Calculated properties

Q: What does optB88-vdW//rev-vdW-DF2 give for conversion of the ring species cyclo[C(CHC)CHCHCHCHCH]* to cyclo[C(CC)CHCHCHCHCH]* with release of H* onto Ru(10-15) (remark: not checked against measurements)?
A: The surface reaction energy ΔE, each adsorbate in its own cell is 0.13 eV.

Task: estimate the rev-vdW-DF2 result for AlF + H → Al + HF (all species adsorbed on Mo(110)) (remark: this method puts whole depositions too far uphill).
Answer: surface reaction energy ΔE, each adsorbate in its own cell 2.34 eV